{"compound": "orthorhombic NaTl3Br4", "space_group": "Cmmm, no. 65", "method": "HSE06", "calculated largest eigenvalue gap in the neighborhood of the Fermi level [eV]": 2.741, "calculated energy gap between occupied and unoccupied states [eV]": 2.741}